We ran HSE06 on the PdCs2S2(100) surface (Cmc2_1, #36) (3.7-Å-thick slab) and found that its E_vac − E_CBM is 2.2 eV.

We ran PBEsol on the Sc4YN5(100) surface (C2/m, #12) (9.3-Å-thick slab) and found that its E_vac − E_CBM is 3.2 eV.

When the AlTlFr2F6(110) surface (Fm-3m, #225) (9.6-Å-thick slab) is calculated with HISS, the E_vac − E_CBM is 1.9 eV.

When the (100) surface of Ga3N2P (Imm2) (8.5 Å film) is calculated with LDA, the E_vac − E_CBM is 4.3 eV.

We ran LDA on the Al3GaInSb5(010) surface (Imm2, #44) (4.4-Å-thick slab) and found that its E_vac − E_CBM is 4.0 eV.

We ran HSE12s on the Sn4MnTe5(110) surface (I4, #79) (13.8-Å-thick slab) (remark: not the ground state) and found that its E_vac − E_CBM is 3.7 eV.

When the (010) surface of Cd3SSeTe (Cc) (11.3 Å film) is calculated with PBEsol, the E_vac − E_CBM is 4.4 eV.

When the (100) surface of RbMgSb (P4/nmm) (7.3 Å film) is calculated with r2SCAN, the E_vac − E_CBM is 2.6 eV.

We ran r2SCAN on the (11-20) surface of LaCuS2 (P3m1) (12.1 Å film) and found that its E_vac − E_CBM is 2.3 eV.

We ran BEEF-vdW on the PbSbO2I(100) surface (Cmcm, #63) (5.7-Å-thick slab) and found that its E_vac − E_CBM is 4.9 eV.

We ran HSE06 on the HgCd4SeTe4(010) surface (Imm2, #44) (11.4-Å-thick slab) and found that its E_vac − E_CBM is 4.2 eV.

We ran sX-LDA on the SrO3(100) surface (Aea2, #41) (11.7-Å-thick slab) and found that its E_vac − E_CBM is 1.1 eV.

We ran PBEsol on the Li2FrAs(010) surface (Pmmn, #59) (17.6-Å-thick slab) and found that its E_vac − E_CBM is 2.2 eV.

We ran PBEsol on a neutral vacancy on the Cl sublattice in a sheet of PdCl2 (36-atom supercell) and found that its E_vac − E_CBM is 5.5 eV.

We ran PBEsol on the HgPdCs2Cl6(100) surface (I4/mmm, #139) (14.8-Å-thick slab) and found that its E_vac − E_CBM is 5.0 eV.

When the (11-20) surface of 2H-BaNiO3 (P63/mmc) (11.2 Å film) is calculated with optB88-vdW, the E_vac − E_CBM is 3.9 eV.

We ran PBEsol on the PtSrBaO3(100) surface (C2/m, #12) (19.4-Å-thick slab) and found that its E_vac − E_CBM is 1.6 eV.

When a sheet of Sb2Te3 (P-3m1) (1 layer) is calculated with optB88-vdW, the E_vac − E_CBM is 4.5 eV.

When the Al4PAsSb2(010) surface (Cm, #8) (10.4-Å-thick slab) is calculated with HSEsol, the E_vac − E_CBM is 4.4 eV.

We ran r2SCAN on the Y2Ba3O6(101) surface (I4/mmm, #139) (4.3-Å-thick slab) and found that its E_vac − E_CBM is 1.1 eV.

When the ScLuO3(100) surface (Pnma, #62) (8.4-Å-thick slab) is calculated with r2SCAN, the E_vac − E_CBM is 2.5 eV.

We ran PBEsol on the (100) surface of KNa4I5 (Immm) (9.2 Å film) and found that its E_vac − E_CBM is 2.3 eV.

When the TlGdSe2(11-20) surface (R-3m, #166) (6.2-Å-thick slab) is calculated with HSE06, the E_vac − E_CBM is 3.2 eV.

We ran r2SCAN on the Pb2CsF5(100) surface (I4/mmm, #139) (7.1-Å-thick slab) (remark: doubtful: the cell's symmetry or starting geometry may have kept it from a lower structure) and found that its E_vac − E_CBM is 1.9 eV.

When the MoCs2OCl5(100) surface (I4mm, #107) (10.7-Å-thick slab) is calculated with PBEsol, the E_vac − E_CBM is 4.8 eV.

When a sheet of SiSbTe3 (R-3) (2 layers) is calculated with HSE12s, the E_vac − E_CBM is 3.9 eV.

We ran HSEsol on a neutral vacancy on the As sublattice in a sheet of SrGe2As2 (35-atom supercell) (remark: doubtful) and found that its E_vac − E_CBM is 4.2 eV.

We ran PBEsol on the (100) surface of Al5P4Sb (I-4) (17.7 Å film) and found that its E_vac − E_CBM is 4.5 eV.

When the (110) surface of LiCl (P42/mnm) (11.6 Å film) is calculated with PBEsol, the E_vac − E_CBM is 1.9 eV.

We ran PBEsol on I-site S in a sheet of TlCaTeI (1 in every 9 substituted) (remark: doubtful) and found that its E_vac − E_CBM is 5.8 eV.

We ran r2SCAN on the Zn4CdSSe4(100) surface (I-4m2, #119) (4.0-Å-thick slab) and found that its E_vac − E_CBM is 3.3 eV.

When the AgBSe2(110) surface (I-42d, #122) (6.0-Å-thick slab) is calculated with HSE06, the E_vac − E_CBM is 3.5 eV.